| compound | system | method | remark | Bader charge of the reacting Pt atom at the transition state [e] | Bader charge of the reacting C atom at the transition state [e] | Bader charge of the reacting H atom at the transition state [e] |
|---|---|---|---|---|---|---|
| bare Pt(111) | reaction Mo(MeCp)(CO)2(NO) → C8H6MoNO3* + H* (by C-H scission; Mo(MeCp)(CO)2(NO) = dicarbonyl(methylcyclopentadienyl)(nitrosyl)molybdenum), 1.07 nm² cell | r²SCAN+rVV10 | its electronic state is in doubt | 0.03 | -0.25 | 0.11 |